a-InGaZnO (In:Ga:Zn = 5:1:6), O atom (bonded to 3 In and 1 Zn; 3.03 Å from the defect) at interstitial H (charge -1; as H on metal; nearest metals In at 1.9 Å, Zn at 1.9 Å, Zn at 3.0 Å, In at 3.1 Å and In at 3.3 Å) by HSE06 on r2SCAN geometries (remark: such values missed their lab check; a learned potential made the glass; usually not the lowest form at this charge) → oxygen-17 quadrupolar coupling C_Q -3.96 MHz
non-crystalline Ga-Zn oxide of metal composition Ga:Zn = 1:1, O atom (bonded to 2 Ga and 1 Zn; 3.30 Å from the defect) at an O vacancy holding two H (charge 0; as two H on metals; the missing O was bonded to 2 Ga and 1 Zn; nearest metals Ga at 1.8 Å, Zn at 1.9 Å, Ga at 2.2 Å, Zn at 3.2 Å and Ga at 3.2 Å) by r2SCAN meta-GGA (remark: not checked against measurements; a learned potential made the glass; with the core hole its sign may differ) → initial-state ΔBE(O 1s) vs. the O mean in the defect-free film -0.74 eV, initial-state ΔBE(O 1s) vs. the same atom without the defect -0.47 eV
extra Co atom in hydrogenated amorphous silicon carbide (SiC:H) with 42% H, charge -1, Fermi level at mid-gap, mean over cells' lowest sites by r2SCAN meta-GGA (remark: not checked against measurements; the glass is a bond-switching model; the glass settled further in some cells) → solution energy referenced to bulk Co 1.68 eV, solution energy relative to a free Co atom -2.94 eV
single Ni atom on free-standing graphene with a mono-H-terminated divacancy (4 rim atoms, one H each) by HSE06+rVV10 on r2SCAN+rVV10 geometries (remark: not checked against measurements; a trap on the path costs more to leave; leaving the opening costs more) → cross-layer diffusion barrier starting at the landing site 0.45 eV
gas-phase dissociation TiCl4(PMe3) → TiCl4 + PMe3 by B2GP-PLYP-D3(BJ)//ωB97X-D3(BJ) (remark: not checked against measurements) → ΔE$_{diss}$(0 K) 0.96 eV
H$_3$PO$_4$-assisted hydrolysis of the Si–N bond in the silicon nitride cluster model Si(NH$_2$)(OH)$_2$-NH$_2$ in aqueous solution, 3 further explicit waters, etchant at 1 mol/L, associative path by LC-ωPBE-D3(BJ)/SMD//B3LYP-D4 (remark: this method missed its lab check) → Gibbs free energy of the third intermediate (adduct) relative to the separated reactants at 25 °C -66.1 kJ/mol, Gibbs free energy of the fourth transition state (Si-N bond cleavage) relative to the separated reactants at 25 °C -30.3 kJ/mol, ΔG$_{PC}$ relative to isolated reactants (T = 25 °C) -70.2 kJ/mol
bare (0001) β-Si$_3$N$_4$, surface Si atom (bonded to 3 N, and to C of the adsorbate; 0.2 Å below the adsorbate-free surface's top heavy atom; Si-N 1.62 to 1.88 Å, Si-adsorbate C 1.92 Å) beside reacted SiMe3(NMe2) (split into C4H11NSi (on N and Si), H (on N) and CH3 (on Si)), coverage 0.67 per nm² by HSE06 ΔSCF on r2SCAN+rVV10 geometries (remark: its lab check passed, but had no case like this; the surface is metastable, as it has a lower form; other products may be lower) → Si 2p3/2 core-level binding energy (CLBE, from the surface's pre-adsorption vacuum level, aligned to one measured peak) 106.26 eV, ΔE$_B$(Si 2p3/2) relative to the substrate line -0.55 eV
bimolecular surface reaction of N(CH$_3$)$_2$ and CH$_3$OH adsorbates to HN(CH$_3$)$_2$ and CH$_3$O adsorbates on the (321) face of molybdenum by harmonic transition-state theory on optB88-vdW//rev-vdW-DF2 (remark: the same calculation in rev-vdW-DF2 missed its lab check on barriers) → lg(k$_f$/s⁻¹) at 200 °C, site-normalised, unit coverages 7.7, lg(k$_f$/s⁻¹) at 300 °C, site-normalised, unit coverages 8.6, lg(k$_f$/s⁻¹) at 400 °C, site-normalised, unit coverages 9.2, log10 of the reverse rate constant in s⁻¹ at 300 °C, per site at unit coverages 3.7
free pair of neutral niobium and tellurium atoms, lowest electronic state found, relative to the separate atoms by scalar-relativistic ωB97M-V (remark: not checked against measurements) → E$_{int}$ at R = 2.4 Å -3.419 eV
CH2NH adsorbed on Sc/Si-terminated ScSi(010) (axes c < a < b) by RPBE//rev-vdW-DF2 (remark: the same calculation in rev-vdW-DF2 missed its lab check) → E$_{ad}$ (negative = bound) -1.14 eV, ΔE$_f$ (vs. CH$_4$(g), NH$_3$(g), H$_2$(g)) 1.31 eV
low-density amorphous structure of InGaZnO$_4$ at 5.24 grams per cubic centimetre, Ga atom (bonded to 4 O; 3.24 Å from the defect) at interstitial H (charge -1; as a hydroxyl; nearest metals In at 2.6 Å, Zn at 2.6 Å, Ga at 3.0 Å, Ga at 3.0 Å and Ga at 3.1 Å) by HSE06 on r2SCAN geometries (remark: such values missed their lab check; a learned potential made the glass; metals trap two of the electrons, and in HSE06 such forms are almost never as stable as charge +1) → ⁷¹Ga quadrupole coupling constant (C_Q) -22.3 MHz
the second transition state in the aqueous cleavage of the Si-N bond of Si(NH2)3-NH2 (a cluster model of silicon nitride) by water (helped by HF), 3 further explicit waters, etchant at 1 mol/L, associative path; at this point: 2 H transfers by B3LYP-D4/C-PCM → r(Si–N_leaving) 1.994 Å, magnitude of the unstable-mode frequency 703 cm^-1
the reaction Ta(NH2)I2* → Ta(HI)(NH)I* on N-terminated ε-TaN(10-11) by RPBE//rev-vdW-DF2 (remark: this method puts whole depositions too far uphill) → reaction energy relative to isolated adsorbed species, without coadsorbate interactions 1.27 eV
Mn in place of one Ir atom in the top plane of the Ir(100) surface by rev-vdW-DF2 (remark: the real surface reconstructs, unlike this one) → height of Mn relative to the top atomic plane of the clean surface 0.10 Å, Mn offset from the lattice site 0.10 Å, nearest-neighbor Mn–Ir distance 2.69 Å, partial charge on Mn from Bader analysis 0.76 e, change in the slab's magnetic moment 3.0 μB, maximum displacement of the host atoms 0.03 Å
gaseous tris(tert-butoxy)(hydroxy)silane (Si(OH)(OtBu)3), Si atom (bonded to 4 O), isolated molecule by HSE06 ΔSCF on r2SCAN+rVV10 geometries → Si 2p3/2 binding energy (referenced to the vacuum level, calibrated to one measured line) 107.54 eV, Si 2p3/2 core-level shift with respect to Si bound to 4 H atoms in gaseous SiH$_4$ 0.44 eV
reaction CF$_2$CFCF$_2$(g) + e⁻ → C$_2$F$_3$⁻(g) + CF$_2$(g), parent molecule: pentafluoroallyl radical by ωB97M-V//ωB97X-D3(BJ) (remark: not checked against measurements) → thermochemical onset at 0 K 0.85 eV
W→Al substitution (W in place of Al) at the Σ3 (111)[1$\bar{1}$0] symmetric tilt GB in CsCl-structure IrAl, most stable site, one solute atom per 0.62 nm² by r2SCAN meta-GGA → smallest W-Ir spacing around the W solute 2.72 Å, smallest W-Al spacing around the W solute 3.15 Å, Bader charge of solute W 1.17 e, Voronoi volume of the W solute 17.1 Å³
bare W(110) surface, reaction Et2S2 → C2H5S* + C2H5S* (Et2S2 = diethyl disulfide), 1.13 nm² cell by optB88-vdW//r2SCAN+rVV10 (remark: not checked against measurements) → reaction energy before product desorption, relative to the separated reactants, with the surface annealed -4.85 eV
gas-phase reaction Hf(CH3)2Cp2 → HfCp2 + C2H6 by ωB97M(2)//PBE0-D3(BJ) (remark: not checked against measurements; a ground state's spin is unsure) → heat of reaction, ΔH, at 298 K 227.9 kJ/mol
scandium-doped Hf$_{0.5}$Zr$_{0.5}$O$_2$, monoclinic P21/c polymorph, 6.25% cation-site substitution, 1.56% of O sites vacant as compensation, clamped to the polar phase's (111) plane at -1% biaxial strain, in its own lowest orientation, one quasi-random Hf15Zr15Sc2O63 cell by DFT (PBEsol) (remark: not checked against measurements; the monoclinic phase is strongly distorted) → ΔE relative to the polar Pca2_1 film 18.3 meV per formula unit
gaseous Zr(NEtMe)3, name: tris(ethylmethylamido)zirconium by ωB97X-D3(BJ) → shortest centre–ligand Zr–N bond distance 2.035 Å, largest Zr–N separation between centre and ligand 2.058 Å, smallest angle between two Zr–N bonds at the same Zr atom 111 degrees, largest nitrogen–zirconium–nitrogen bond angle 118 degrees
a-InGaZnO (In:Ga:Zn = 4:1:1), O atom (bonded to 1 In, 2 Ga and 1 Zn; 3.03 Å from the defect) at an O vacancy (charge +2; the missing O was bonded to 1 In, 1 Ga and 2 Zn; nearest metals In at 2.3 Å, Zn at 2.4 Å, Zn at 2.5 Å, Ga at 3.1 Å and Zn at 3.2 Å) by HSE06 on r2SCAN geometries (remark: such values missed their lab check; a learned potential made the glass; includes a lasting rearrangement of the glass) → oxygen-17 quadrupolar coupling C_Q 4.34 MHz
gas-phase reaction Rh(iPr-amd)(C2H4)2 + H2 → RhH(C2H4)2 + HiPr-amd, iPr-amd: N,N'-diisopropylacetamidinato by CCSD(T)//PBE0-D3(BJ) (remark: not checked against measurements) → ΔrH(298 K) 103.0 kJ/mol
gas-phase reaction MoF$_6$ + N$_2$H$_4$ → Mo(NH$_2$NH)F$_5$ + HF by CCSD(T)//ωB97X-D3(BJ) (remark: the same calculation in ωB97M-V missed its lab check on transition metals' reaction enthalpies) → reaction enthalpy ΔH$_r$ (298 K) -54.6 kJ/mol